Computed values

[r2SCAN meta-GGA] Sc2ZrN2 in R-3m: ΔHf = -1.7 eV atom⁻¹